Relaxed structures from a DFT study of the reaction O-In(acac)2* + H2O → O-In(OH)(acac)* + Hacac (co-reactant's ligand exchange; following O-H* + In(acac)3 → O-In(acac)2* + Hacac; the grafted In is bonded to one O and one OH of the surface) on hydroxylated bixbyite In2O3(111), with 3.4 bridging OH per nm²

They can include metastable forms and reference structures, such as a clean host or a free molecule. Learned potentials proposed many of the starting structures, and made any amorphous part.

A slab (C10H27In49O83), relaxed in r2SCAN+rVV10 with the first 49 atoms held:
169
Lattice="14.3236 0 0 -7.1618 12.4046 0 0 0 27.5" pbc="T T F"
H 4.276 0.312 6.001
H 11.913 3.546 6
H 5.291 8.563 6
H 0.086 6.326 6.257
H -1.729 9.163 6.256
H 1.632 9.319 6.257
O 4.125 0.157 6.938
O 12.12 3.493 6.937
O 5.232 8.755 6.94
O -0.043 6.332 7.211
O 1.694 9.202 7.21
O -1.659 9.272 7.21
O 3.449 5.996 7.621
O -3.697 6.417 7.621
O 0.241 12.394 7.621
O 8.838 3.029 7.812
O 5.363 3.233 7.812
O 7.277 6.14 7.812
O 10.528 0.131 7.859
O 2.008 3.218 7.858
O 8.942 9.053 7.859
In -1.904 5.331 8.169
In 3.492 8.091 8.17
In -1.595 11.385 8.169
In 3.666 1.933 8.328
In 7.031 1.986 8.265
In 10.812 2.209 8.328
In 9.084 5.096 8.264
In 5.364 5.319 8.264
In 7 8.26 8.328
In -0.003 8.269 8.389
In 1.7 5.216 8.525
In -3.497 8.32 8.525
In 1.79 11.269 8.525
In 0.347 2.245 8.673
In -5.394 10.978 8.673
In 5.04 11.583 8.672
O 1.87 0.644 8.817
O 12.826 1.298 8.816
O 6.782 10.46 8.818
O -0.257 4.351 9.133
O 3.517 10.007 9.134
O -3.268 10.448 9.133
O 5.279 0.783 9.196
O 11.002 4.181 9.196
O 5.197 7.437 9.195
O -1.653 7.294 9.305
O 1.667 7.327 9.305
O -0.021 10.185 9.306
O 7.33 2.233 10.335
O 5.455 4.936 10.326
O 8.727 5.186 10.342
O 10.541 1.836 10.548
O 3.476 2.352 10.522
O 7.452 8.2 10.518
O 1.939 4.893 10.685
O -3.905 8.276 10.692
O 1.959 11.648 10.714
O 0.304 2.031 10.838
O -5.552 11.141 10.835
O 5.255 11.645 10.842
In 12.55 1.354 11.131
In 2.056 0.87 11.167
In 5.386 1.313 11.184
In 10.501 4.035 11.21
In 5.565 7.075 11.209
In 6.888 10.177 11.155
In 0.008 4.155 11.305
In -3.582 10.336 11.315
In 3.571 10.321 11.331
In 7.161 4.116 11.363
In 8.771 1.18 11.529
In 3.811 4.23 11.458
In 1.783 6.943 11.461
In 8.905 6.979 11.461
In -2.061 7.392 11.455
In 0.274 10.472 11.457
O -0.29 6.269 11.778
O 1.874 9.029 11.809
O -1.604 9.534 11.774
O -1.919 3.404 11.921
O 5.196 9.042 11.947
O -3.262 12.388 11.961
O 6.859 0.074 12.07
O 10.84 5.918 12.134
O 3.76 6.412 12.107
O 5.601 3.04 12.39
O 8.889 3.255 12.396
O 6.993 6.012 12.375
O 12.674 0.97 13.24
O 1.645 0.983 13.299
O 7.243 10.446 13.257
O 0.288 3.981 13.474
O 3.319 4.074 13.465
O 9.025 7.468 13.463
O -3.878 10.184 13.487
O 3.569 10.664 13.497
O 9.067 0.736 13.657
O 1.488 7.003 13.827
O -1.869 7.628 13.807
O 0.338 10.297 13.807
In -0.342 6.05 13.96
In 2.092 9.104 14.034
In -1.777 9.691 13.954
In -1.646 3.065 14.074
In 5.39 9.456 14.128
In -3.742 12.339 14.131
In 7.107 0.082 14.181
In 7.165 12.375 14.185
In 3.5 6.059 14.303
In 10.656 6.34 14.325
In 10.983 0.186 14.4
In 7.286 6.29 14.44
In 1.873 2.935 14.484
In 8.954 2.945 14.474
In 5.191 3.187 14.455
In 8.751 9.289 14.462
O 3.859 8.097 14.699
O -1.995 5.06 14.783
O -1.859 11.619 14.8
O 7.013 2.128 14.903
O 8.953 5.035 14.906
O 5.473 5.237 14.923
O 3.658 1.844 15.048
O 10.908 2.305 14.97
O 6.927 8.287 15.05
O 0.003 1.954 15.338
O 5.574 11.427 15.279
O -5.484 11.392 15.391
O 2.185 4.787 15.708
O -4.113 8.097 15.717
H -0.295 1.827 16.26
O 2.057 9.612 16.254
H -5.636 11.493 16.342
H 2.276 10.57 16.391
H 2.879 9.171 16.548
O 3.168 12.04 16.466
H 2.394 4.725 16.645
H -4.342 7.887 16.628
H 9.955 0.403 16.915
H 11.848 3.672 16.882
H 5.132 6.623 16.871
In 5.161 11.504 17.309
O 4.659 9.413 17.431
O 12.876 1.199 17.57
H -0.928 3.694 17.716
C -1.99 3.478 17.846
H 3.733 7.143 17.823
C 4.822 7.095 17.813
C 5.403 8.472 17.867
H -4.731 9.847 17.875
O 7.152 10.929 17.894
C 12.136 2.039 18.193
C 7.506 9.768 18.307
C 6.712 8.624 18.352
H 11.909 4.149 18.59
H 5.182 6.472 18.631
H 7.19 7.722 18.709
C -5.381 9.677 18.739
C 11.176 1.691 19.155
H 9.188 8.712 19.179
O 4.336 11.738 19.27
H -5.167 10.472 19.456
H 10.625 2.505 19.604
C 10.949 0.408 19.675
H 2.008 12.004 20.5
C 9.993 0.241 20.82
H 9.596 1.186 21.182
H 3.34 12.124 21.633

A slab (C10H27In49O83), relaxed in r2SCAN+rVV10 with the first 49 atoms held:
169
Lattice="14.3236 0 0 -7.1618 12.4046 0 0 0 27.5" pbc="T T F"
H 4.276 0.312 6.001
H 11.913 3.546 6
H 5.291 8.563 6
H 0.086 6.326 6.257
H -1.729 9.163 6.256
H 1.632 9.319 6.257
O 4.125 0.157 6.938
O 12.12 3.493 6.937
O 5.232 8.755 6.94
O -0.043 6.332 7.211
O 1.694 9.202 7.21
O -1.659 9.272 7.21
O 3.449 5.996 7.621
O -3.697 6.417 7.621
O 0.241 12.394 7.621
O 8.838 3.029 7.812
O 5.363 3.233 7.812
O 7.277 6.14 7.812
O 10.528 0.131 7.859
O 2.008 3.218 7.858
O 8.942 9.053 7.859
In -1.904 5.331 8.169
In 3.492 8.091 8.17
In -1.595 11.385 8.169
In 3.666 1.933 8.328
In 7.031 1.986 8.265
In 10.812 2.209 8.328
In 9.084 5.096 8.264
In 5.364 5.319 8.264
In 7 8.26 8.328
In -0.003 8.269 8.389
In 1.7 5.216 8.525
In -3.497 8.32 8.525
In 1.79 11.269 8.525
In 0.347 2.245 8.673
In -5.394 10.978 8.673
In 5.04 11.583 8.672
O 1.87 0.644 8.817
O 12.826 1.298 8.816
O 6.782 10.46 8.818
O -0.257 4.351 9.133
O 3.517 10.007 9.134
O -3.268 10.448 9.133
O 5.279 0.783 9.196
O 11.002 4.181 9.196
O 5.197 7.437 9.195
O -1.653 7.294 9.305
O 1.667 7.327 9.305
O -0.021 10.185 9.306
O 7.331 2.216 10.343
O 5.452 4.94 10.327
O 8.723 5.187 10.339
O 3.484 2.348 10.521
O 7.445 8.203 10.523
O 10.538 1.836 10.551
O 1.946 4.886 10.681
O -3.907 8.273 10.69
O 1.955 11.65 10.714
O 0.303 2.031 10.836
O -5.556 11.14 10.833
O 5.255 11.648 10.842
In 12.548 1.361 11.128
In 2.062 0.87 11.16
In 5.405 1.291 11.199
In 10.498 4.036 11.209
In 5.563 7.079 11.213
In 6.885 10.177 11.162
In 0.009 4.151 11.302
In -3.587 10.333 11.314
In 3.575 10.331 11.317
In 7.159 4.112 11.36
In 1.783 6.928 11.446
In 3.817 4.221 11.461
In 8.9 6.978 11.463
In -2.065 7.392 11.454
In 0.264 10.486 11.456
In 8.771 1.178 11.554
O -0.293 6.266 11.765
O 1.872 9.028 11.77
O -1.6 9.538 11.78
O -1.92 3.41 11.92
O -3.259 12.382 11.948
O 5.183 9.046 11.962
O 6.876 0.06 12.138
O 10.833 5.92 12.136
O 3.759 6.424 12.119
O 5.599 3.038 12.384
O 8.887 3.265 12.396
O 6.991 6.01 12.372
O 12.681 0.982 13.236
O 1.656 0.983 13.29
O 7.229 10.455 13.258
O 0.292 3.986 13.468
O 3.322 4.081 13.467
O 9.015 7.473 13.466
O -3.895 10.178 13.472
O 3.553 10.675 13.498
O 9.097 0.758 13.661
O 1.487 6.984 13.798
O -1.873 7.623 13.793
In -0.35 6.048 13.946
In 2.099 9.075 13.936
O 0.363 10.229 13.867
In -1.793 9.683 13.958
In -1.639 3.076 14.075
In -3.734 12.34 14.121
In 5.37 9.478 14.152
In -7.149 12.383 14.182
In 7.168 0.04 14.296
In 3.491 6.068 14.316
In 10.649 6.344 14.326
In 11.005 0.202 14.387
In 7.28 6.296 14.439
In 1.881 2.936 14.481
In 8.955 2.958 14.473
In 5.2 3.197 14.45
In 8.737 9.297 14.458
O 3.789 8.146 14.74
O -1.994 5.069 14.788
O -1.871 11.605 14.771
O 7.016 2.164 14.926
O 8.949 5.048 14.908
O 5.458 5.261 14.918
O 3.666 1.848 15.044
O 10.919 2.338 14.988
O 6.903 8.293 15.037
O 0.021 1.962 15.321
O 5.573 11.446 15.28
O -5.486 11.393 15.386
O 2.178 4.801 15.708
O -4.106 8.109 15.7
H -0.263 1.831 16.25
H -5.654 11.487 16.336
O 0.694 12.108 16.436
H 2.404 4.741 16.64
H -4.264 7.935 16.633
H 1.692 12.171 16.555
O 3.286 12.394 16.554
H 10.486 0.942 16.736
H 7.484 0.487 16.86
H 12.126 3.791 16.934
H 5.103 6.708 16.91
In 5.205 11.584 17.332
O 4.642 9.54 17.477
O 13.037 1.261 17.576
H -0.613 3.733 17.691
C 4.747 7.215 17.816
H 3.664 7.304 17.756
C -1.677 3.571 17.875
C 5.369 8.576 17.873
H -4.708 9.908 17.856
O 7.201 10.973 17.87
C 12.394 2.145 18.249
C 6.699 8.679 18.327
C 7.525 9.796 18.276
H -2.03 4.269 18.632
H 5.041 6.605 18.672
H 7.156 7.758 18.661
C -5.362 9.665 18.7
H 9.201 8.667 19.062
C 11.489 1.852 19.274
O 4.478 11.879 19.33
H -5.15 10.396 19.483
C 11.199 0.575 19.784
H 11.024 2.694 19.767
H 2.221 12.344 20.672
C 10.295 0.457 20.978
H 10.035 1.42 21.41
H 3.615 12.234 21.729

A slab (C10H27In49O83), relaxed in r2SCAN+rVV10 with the first 49 atoms held:
169
Lattice="14.3236 0 0 -7.1618 12.4046 0 0 0 27.5" pbc="T T F"
H 4.276 0.312 6.001
H 11.913 3.546 6
H 5.291 8.563 6
H 0.086 6.326 6.257
H -1.729 9.163 6.256
H 1.632 9.319 6.257
O 4.125 0.157 6.938
O 12.12 3.493 6.937
O 5.232 8.755 6.94
O -0.043 6.332 7.211
O 1.694 9.202 7.21
O -1.659 9.272 7.21
O 3.449 5.996 7.621
O -3.697 6.417 7.621
O 0.241 12.394 7.621
O 8.838 3.029 7.812
O 5.363 3.233 7.812
O 7.277 6.14 7.812
O 10.528 0.131 7.859
O 2.008 3.218 7.858
O 8.942 9.053 7.859
In -1.904 5.331 8.169
In 3.492 8.091 8.17
In -1.595 11.385 8.169
In 3.666 1.933 8.328
In 7.031 1.986 8.265
In 10.812 2.209 8.328
In 9.084 5.096 8.264
In 5.364 5.319 8.264
In 7 8.26 8.328
In -0.003 8.269 8.389
In 1.7 5.216 8.525
In -3.497 8.32 8.525
In 1.79 11.269 8.525
In 0.347 2.245 8.673
In -5.394 10.978 8.673
In 5.04 11.583 8.672
O 1.87 0.644 8.817
O 12.826 1.298 8.816
O 6.782 10.46 8.818
O -0.257 4.351 9.133
O 3.517 10.007 9.134
O -3.268 10.448 9.133
O 5.279 0.783 9.196
O 11.002 4.181 9.196
O 5.197 7.437 9.195
O -1.653 7.294 9.305
O 1.667 7.327 9.305
O -0.021 10.185 9.306
O 7.333 2.21 10.345
O 5.453 4.942 10.325
O 8.722 5.184 10.338
O 3.482 2.346 10.519
O 7.446 8.202 10.522
O 10.537 1.834 10.552
O 1.946 4.886 10.681
O -3.907 8.273 10.689
O 1.953 11.652 10.716
O 0.304 2.03 10.836
O -5.555 11.14 10.832
O 5.256 11.647 10.841
In 12.548 1.359 11.13
In 2.064 0.869 11.161
In 5.408 1.289 11.2
In 10.498 4.033 11.209
In 5.563 7.077 11.212
In 6.886 10.176 11.16
In 0.009 4.149 11.302
In -3.587 10.333 11.311
In 3.575 10.334 11.318
In 7.16 4.109 11.36
In 1.782 6.927 11.445
In 3.817 4.22 11.458
In 8.9 6.976 11.461
In -2.066 7.388 11.452
In 0.264 10.49 11.459
In 8.772 1.176 11.565
O -0.293 6.265 11.764
O 1.869 9.03 11.767
O -1.598 9.536 11.775
O -1.92 3.409 11.921
O 5.183 9.045 11.961
O -3.254 12.38 11.952
O 10.833 5.918 12.134
O 3.758 6.425 12.118
O 6.874 0.058 12.153
O 5.588 3.044 12.373
O 8.89 3.265 12.397
O 6.992 6.008 12.371
O 12.682 0.978 13.237
O 1.659 0.98 13.289
O 7.233 10.452 13.255
O 0.292 3.984 13.467
O 3.317 4.083 13.464
O 9.016 7.473 13.463
O -3.89 10.178 13.47
O 3.555 10.676 13.497
O 9.096 0.754 13.674
O 1.485 6.981 13.798
O -1.877 7.62 13.792
In -0.351 6.045 13.945
In 2.101 9.074 13.928
In -1.793 9.681 13.947
O 0.356 10.213 13.888
In -1.639 3.074 14.078
In 5.37 9.475 14.149
In -3.728 12.336 14.125
In -7.147 12.38 14.179
In 7.157 0.075 14.32
In 3.488 6.068 14.315
In 10.649 6.344 14.326
In 11.006 0.204 14.399
In 5.197 3.202 14.444
In 7.28 6.295 14.437
In 1.882 2.933 14.478
In 8.961 2.963 14.479
In 8.738 9.297 14.454
O 3.787 8.146 14.741
O -1.994 5.069 14.789
O -1.865 11.591 14.795
O 7.016 2.183 14.872
O 8.953 5.054 14.91
O 5.456 5.265 14.914
O 3.669 1.847 15.035
O 10.923 2.335 14.987
O 6.903 8.292 15.035
O 0.023 1.959 15.32
O 5.579 11.439 15.278
O -5.482 11.391 15.383
O 2.178 4.796 15.71
O -4.111 8.117 15.705
H -0.255 1.82 16.249
H -5.65 11.48 16.334
O 0.735 11.959 16.396
H 1.735 11.984 16.529
H 2.415 4.724 16.64
H -4.327 7.929 16.623
H 0.417 11.085 16.641
O 3.284 12.321 16.556
H 10.403 0.845 16.831
H 5.145 6.678 16.909
H -2.171 3.782 16.958
In 5.224 11.554 17.33
O 4.671 9.506 17.478
O 13.047 1.228 17.577
H -0.584 3.683 17.711
C 4.788 7.182 17.816
H 3.704 7.266 17.754
C -1.651 3.537 17.893
C 5.402 8.546 17.875
H -4.681 9.898 17.859
O 7.223 10.95 17.867
C 12.398 2.11 18.247
C 6.731 8.656 18.33
C 7.552 9.777 18.277
H -1.99 4.226 18.665
H 5.083 6.572 18.67
H 7.192 7.737 18.669
C -5.335 9.655 18.703
H 9.234 8.66 19.07
C 11.473 1.816 19.253
O 4.469 11.844 19.319
H -5.128 10.391 19.483
H 10.999 2.658 19.737
C 11.174 0.54 19.76
H 2.164 12.33 20.597
C 10.241 0.421 20.93
H 9.986 1.384 21.367
H 3.533 12.182 21.684

A slab (C10H27In49O83), relaxed in r2SCAN+rVV10 with the first 49 atoms held:
169
Lattice="14.3236 0 0 -7.1618 12.4046 0 0 0 27.5" pbc="T T F"
H 4.276 0.312 6.001
H 11.913 3.546 6
H 5.291 8.563 6
H 0.086 6.326 6.257
H -1.729 9.163 6.256
H 1.632 9.319 6.257
O 4.125 0.157 6.938
O 12.12 3.493 6.937
O 5.232 8.755 6.94
O -0.043 6.332 7.211
O 1.694 9.202 7.21
O -1.659 9.272 7.21
O 3.449 5.996 7.622
O -3.696 6.416 7.621
O 0.241 12.394 7.621
O 8.838 3.029 7.812
O 5.363 3.233 7.812
O 7.277 6.14 7.812
O 10.528 0.13 7.859
O 2.008 3.218 7.858
O 8.942 9.052 7.859
In -1.904 5.331 8.169
In 3.492 8.091 8.17
In -1.595 11.385 8.169
In 3.666 1.933 8.328
In 7.031 1.986 8.265
In 10.812 2.209 8.328
In 9.084 5.096 8.264
In 5.364 5.319 8.264
In 7 8.26 8.328
In -0.003 8.269 8.389
In 1.7 5.216 8.525
In -3.497 8.32 8.525
In 1.79 11.269 8.525
In 0.347 2.245 8.673
In -5.394 10.978 8.673
In 5.04 11.583 8.672
O 1.87 0.644 8.817
O 12.826 1.298 8.816
O 6.782 10.46 8.818
O -0.257 4.351 9.133
O 3.517 10.007 9.134
O -3.268 10.448 9.133
O 5.279 0.783 9.196
O 11.002 4.181 9.196
O 5.198 7.437 9.195
O -1.653 7.294 9.305
O 1.667 7.327 9.305
O -0.021 10.185 9.306
O 7.331 2.232 10.335
O 5.455 4.936 10.325
O 8.727 5.186 10.341
O 10.541 1.836 10.547
O 3.476 2.352 10.522
O 7.452 8.201 10.518
O 1.939 4.893 10.684
O -3.905 8.276 10.692
O 1.959 11.648 10.714
O 0.303 2.032 10.838
O -5.552 11.141 10.835
O 5.255 11.645 10.841
In 12.55 1.354 11.132
In 2.056 0.87 11.166
In 5.386 1.313 11.184
In 10.501 4.035 11.21
In 5.566 7.075 11.209
In 6.888 10.177 11.155
In 0.008 4.155 11.305
In -3.582 10.336 11.314
In 3.571 10.322 11.331
In 7.162 4.116 11.363
In 8.772 1.18 11.53
In 3.812 4.23 11.457
In 1.784 6.944 11.461
In 8.905 6.979 11.461
In -2.061 7.391 11.456
In 0.274 10.472 11.458
O -0.289 6.269 11.777
O 1.874 9.03 11.809
O -1.604 9.535 11.774
O -1.919 3.405 11.92
O 5.196 9.042 11.947
O -3.261 12.389 11.96
O 6.859 0.074 12.07
O 10.84 5.918 12.134
O 3.761 6.413 12.106
O 5.601 3.04 12.389
O 8.889 3.254 12.396
O 6.994 6.013 12.374
O 12.673 0.97 13.24
O 1.646 0.983 13.297
O 7.243 10.447 13.256
O 0.288 3.982 13.473
O 3.319 4.074 13.463
O 9.027 7.468 13.464
O -3.879 10.184 13.485
O 3.569 10.664 13.497
O 9.067 0.735 13.659
O 1.489 7.004 13.825
O -1.867 7.627 13.804
O 0.338 10.297 13.809
In -0.34 6.05 13.96
In 2.092 9.105 14.035
In -1.779 9.689 13.955
In -1.646 3.065 14.075
In 5.39 9.456 14.128
In -3.742 12.339 14.13
In 7.107 0.081 14.182
In 7.165 12.376 14.184
In 3.5 6.059 14.302
In 10.657 6.34 14.326
In 10.984 0.186 14.404
In 7.287 6.29 14.441
In 1.873 2.935 14.483
In 8.953 2.944 14.474
In 5.191 3.188 14.454
In 8.75 9.29 14.461
O 3.86 8.097 14.7
O -1.994 5.061 14.783
O -1.86 11.618 14.8
O 7.012 2.127 14.902
O 8.954 5.035 14.905
O 5.473 5.238 14.919
O 3.658 1.844 15.046
O 10.907 2.305 14.971
O 6.927 8.287 15.048
O 0.005 1.955 15.336
O 5.576 11.427 15.278
O -5.483 11.394 15.389
O 2.185 4.788 15.705
O -4.107 8.102 15.711
H -0.294 1.828 16.257
O 2.065 9.606 16.257
H -5.639 11.498 16.339
H 2.286 10.561 16.399
H 2.887 9.159 16.543
O 3.174 12.038 16.472
H 2.387 4.731 16.643
H -4.304 7.915 16.633
H 5.107 6.668 16.84
H 9.959 0.397 16.925
H 11.833 3.674 16.891
In 5.168 11.507 17.311
O 4.684 9.414 17.439
O 12.878 1.204 17.562
H -0.925 3.699 17.692
C -1.985 3.483 17.845
C 4.868 7.1 17.821
H 3.782 7.137 17.917
C 5.439 8.48 17.873
H -4.703 9.913 17.871
O 7.169 10.951 17.888
C 12.149 2.044 18.198
C 7.534 9.794 18.301
C 6.749 8.644 18.352
H -2.394 4.154 18.597
H 5.295 6.451 18.584
H 7.235 7.747 18.71
C -5.351 9.715 18.732
C 11.207 1.696 19.177
H 9.231 8.746 19.153
O 4.358 11.74 19.278
H -5.15 10.499 19.464
H 10.667 2.511 19.638
C 10.986 0.412 19.699
H 2.086 11.981 20.586
C 10.061 0.247 20.869
H 9.651 1.19 21.221
H 3.442 12.163 21.68

A slab (C10H25In49O82), relaxed in r2SCAN+rVV10 with the first 49 atoms held:
166
Lattice="14.3236 0 0 -7.1618 12.4046 0 0 0 27.5" pbc="T T F"
H 4.276 0.312 6.001
H 11.913 3.546 6
H 5.291 8.563 6
H 0.086 6.326 6.257
H -1.729 9.163 6.256
H 1.632 9.319 6.257
O 4.125 0.157 6.938
O 12.12 3.493 6.937
O 5.232 8.755 6.94
O -0.043 6.332 7.211
O 1.694 9.202 7.21
O -1.659 9.272 7.21
O 3.449 5.996 7.622
O -3.696 6.416 7.621
O 0.241 12.394 7.621
O 8.838 3.029 7.812
O 5.363 3.233 7.812
O 7.277 6.14 7.812
O 10.528 0.13 7.859
O 2.008 3.218 7.858
O 8.942 9.052 7.859
In -1.904 5.331 8.169
In 3.492 8.091 8.17
In -1.595 11.385 8.169
In 3.666 1.933 8.328
In 7.031 1.986 8.265
In 10.812 2.209 8.328
In 9.084 5.096 8.264
In 5.364 5.319 8.264
In 7 8.26 8.328
In -0.003 8.269 8.389
In 1.7 5.216 8.525
In -3.497 8.32 8.525
In 1.79 11.269 8.525
In 0.347 2.245 8.673
In -5.394 10.978 8.673
In 5.04 11.583 8.672
O 1.87 0.644 8.817
O 12.826 1.298 8.816
O 6.782 10.46 8.818
O -0.257 4.351 9.133
O 3.517 10.007 9.134
O -3.268 10.448 9.133
O 5.279 0.783 9.196
O 11.002 4.181 9.196
O 5.198 7.437 9.195
O -1.653 7.294 9.305
O 1.667 7.327 9.305
O -0.021 10.185 9.306
O 7.325 2.229 10.341
O 5.452 4.944 10.331
O 8.727 5.191 10.343
O 10.534 1.834 10.55
O 3.475 2.36 10.52
O 7.454 8.203 10.529
O 1.953 4.89 10.682
O -3.899 8.273 10.693
O 1.944 11.647 10.713
O 0.3 2.029 10.836
O -5.555 11.146 10.829
O 5.255 11.646 10.838
In 12.546 1.353 11.136
In 2.054 0.873 11.169
In 5.386 1.316 11.187
In 10.496 4.036 11.211
In 5.575 7.077 11.212
In 6.893 10.182 11.167
In 0.01 4.145 11.299
In -3.575 10.344 11.306
In 3.569 10.328 11.309
In 7.163 4.12 11.366
In 8.763 1.179 11.537
In 3.817 4.232 11.471
In 1.789 6.931 11.453
In 8.911 6.983 11.484
In -2.048 7.39 11.457
In 0.247 10.472 11.453
O -0.274 6.249 11.758
O 1.853 9.033 11.785
O -1.606 9.543 11.808
O -1.924 3.402 11.921
O 5.186 9.043 11.949
O 3.897 0.003 11.95
O 6.85 0.056 12.087
O 10.838 5.917 12.134
O 3.768 6.437 12.135
O 5.599 3.045 12.391
O 8.886 3.256 12.404
O 7.003 6.013 12.378
O 12.663 0.966 13.247
O 1.631 0.98 13.305
O 7.226 10.469 13.267
O -3.912 10.214 13.428
O 0.283 3.958 13.468
O 3.311 4.09 13.474
O 9.033 7.455 13.503
O 3.556 10.669 13.461
O 9.04 0.732 13.656
O -1.813 7.584 13.731
O 1.503 6.996 13.806
In -0.32 6.021 13.946
O 0.336 10.248 13.925
In 2.087 9.106 13.956
In -1.875 9.632 14.023
In -1.662 3.058 14.077
In 5.381 9.472 14.121
In -3.752 12.335 14.119
In 7.093 0.052 14.202
In 7.154 12.377 14.213
In 3.497 6.084 14.333
In -3.634 6.357 14.326
In 10.95 0.185 14.384
In 1.873 2.931 14.481
In 8.939 2.95 14.486
In 5.184 3.193 14.457
In 7.279 6.288 14.453
In 8.768 9.297 14.495
O -1.984 5.053 14.793
O 3.779 8.185 14.799
O -1.881 11.592 14.796
O 7 2.119 14.906
O 8.961 5.044 14.928
O 5.455 5.251 14.907
O 3.655 1.842 15.036
O 10.892 2.294 14.974
O 6.909 8.29 14.988
O 5.533 11.436 15.292
O -0.009 1.95 15.351
O -5.481 11.38 15.393
O -3.786 8.314 15.511
O 2.151 4.801 15.696
H -0.293 1.816 16.273
H -5.486 11.315 16.358
O 3.07 11.873 16.366
H -4.005 8.417 16.457
H 2.301 4.767 16.645
H 9.686 0.087 16.863
H 11.928 3.671 16.926
H 4.153 8.538 17.152
H 9.166 6.135 17.262
In 4.967 11.528 17.281
O 12.83 1.135 17.601
O 8.928 9.003 17.554
H -0.843 3.59 17.755
O 6.318 10.07 17.839
C -1.916 3.438 17.886
C 8.366 7.984 18.002
C 6.02 8.835 18.105
C 12.12 2.011 18.22
C 9.192 6.724 18.188
C 4.563 8.487 18.172
C 6.976 7.861 18.289
H 10.23 6.988 18.391
H 4.393 7.476 18.54
H -2.299 4.126 18.636
H 6.619 6.879 18.574
H 4.028 9.195 18.812
H 8.804 6.09 18.987
C 11.125 1.717 19.16
O 4.069 11.741 19.213
C 10.778 0.448 19.645
H 10.63 2.563 19.614
H 1.814 12.104 20.488
C 9.81 0.337 20.786
H 9.435 1.303 21.116
H 3.146 12.241 21.618

A slab (C5H19In49O81), relaxed in r2SCAN+rVV10 with the first 49 atoms held:
154
Lattice="14.3236 0 0 -7.1618 12.4046 0 0 0 27.5" pbc="T T F"
H 4.276 0.312 6.001
H 11.913 3.546 6
H 5.291 8.563 6
H 0.086 6.326 6.257
H -1.729 9.163 6.256
H 1.632 9.319 6.257
O 4.125 0.157 6.938
O 12.12 3.493 6.937
O 5.232 8.755 6.94
O -0.043 6.332 7.211
O 1.694 9.202 7.21
O -1.659 9.272 7.21
O 3.449 5.996 7.621
O -3.697 6.417 7.621
O 0.241 12.394 7.621
O 8.838 3.029 7.812
O 5.363 3.233 7.812
O 7.277 6.14 7.812
O 10.528 0.131 7.859
O 2.008 3.218 7.858
O 8.942 9.053 7.859
In -1.904 5.331 8.169
In 3.492 8.091 8.17
In -1.595 11.385 8.169
In 3.666 1.933 8.328
In 7.031 1.986 8.265
In 10.812 2.209 8.328
In 9.084 5.096 8.264
In 5.364 5.319 8.264
In 7 8.26 8.328
In -0.003 8.269 8.389
In 1.7 5.216 8.525
In -3.497 8.32 8.525
In 1.79 11.269 8.525
In 0.347 2.245 8.673
In -5.394 10.978 8.673
In 5.04 11.583 8.672
O 1.87 0.644 8.817
O 12.826 1.298 8.816
O 6.782 10.46 8.818
O -0.257 4.351 9.133
O 3.517 10.007 9.134
O -3.268 10.448 9.133
O 5.279 0.783 9.196
O 11.002 4.181 9.196
O 5.197 7.437 9.195
O -1.653 7.294 9.305
O 1.667 7.327 9.305
O -0.021 10.185 9.306
O 7.325 2.226 10.342
O 5.446 4.939 10.331
O 8.723 5.185 10.342
O 10.537 1.835 10.546
O 3.479 2.353 10.521
O 7.45 8.198 10.519
O 1.942 4.889 10.684
O -3.901 8.278 10.695
O 1.956 11.653 10.71
O 0.3 2.029 10.835
O -5.548 11.141 10.83
O 5.259 11.644 10.839
In 12.545 1.357 11.137
In 2.058 0.872 11.162
In 5.389 1.309 11.189
In 10.501 4.035 11.212
In 5.563 7.073 11.212
In 6.892 10.174 11.154
In 0.004 4.148 11.307
In -3.58 10.337 11.318
In 3.576 10.331 11.316
In 7.158 4.116 11.368
In 0.267 10.481 11.441
In 8.771 1.183 11.538
In 3.809 4.227 11.473
In 1.779 6.931 11.453
In 8.904 6.979 11.467
In -2.062 7.391 11.46
O -0.292 6.264 11.77
O 1.859 9.033 11.781
O -1.591 9.541 11.791
O -1.924 3.403 11.928
O 5.187 9.04 11.956
O -3.259 12.388 11.957
O 6.86 0.056 12.09
O 10.834 5.921 12.133
O 3.756 6.43 12.129
O 5.595 3.04 12.392
O 8.888 3.254 12.399
O 6.994 6.014 12.375
O 12.654 0.966 13.241
O 7.258 10.443 13.241
O 1.647 0.991 13.285
O 0.284 3.977 13.47
O 3.305 4.08 13.475
O 9.023 7.471 13.47
O -3.877 10.185 13.483
O 3.55 10.667 13.474
O 9.061 0.738 13.661
O 1.484 7.003 13.804
O -1.864 7.623 13.796
O 0.366 10.266 13.913
In -0.343 6.039 13.956
In 2.103 9.094 13.954
In -1.785 9.681 13.971
In -1.649 3.062 14.099
In 5.38 9.462 14.132
In -3.744 12.342 14.126
In 7.114 0.082 14.207
In 7.166 12.382 14.161
In 3.485 6.071 14.327
In 10.652 6.338 14.331
In 10.968 0.178 14.41
In 7.274 6.293 14.448
In 1.859 2.932 14.5
In 8.954 2.953 14.483
In 5.18 3.197 14.46
In 8.744 9.295 14.458
O -1.999 5.064 14.772
O 3.792 8.154 14.773
O -1.856 11.615 14.791
O 7.007 2.137 14.9
O 8.942 5.042 14.898
O 5.453 5.255 14.907
O 3.654 1.843 15.042
O 10.902 2.306 14.986
O 6.91 8.29 15.041
O 5.594 11.383 15.23
O -0.005 1.944 15.34
O -5.479 11.408 15.374
O 2.166 4.807 15.69
O -4.094 8.12 15.694
H -0.332 1.814 16.268
H -5.635 11.563 16.318
O 3.244 12.091 16.475
H 2.239 4.813 16.649
H -4.227 7.966 16.633
H 9.954 0.436 16.876
H 4.551 7.35 17.098
H 12.106 1.848 17.217
In 5.261 11.759 17.237
O 12.85 1.327 17.547
H -4.651 10.054 17.662
O 7.258 11.229 17.927
O 4.667 9.894 17.991
C 4.744 7.562 18.157
C 5.431 8.887 18.199
C 7.632 10.062 18.301
C 6.812 8.941 18.426
H 5.349 6.759 18.573
C -5.223 9.929 18.587
H 3.779 7.623 18.66
H 7.298 8.005 18.663
H -4.97 8.967 19.029
H -4.915 10.733 19.259
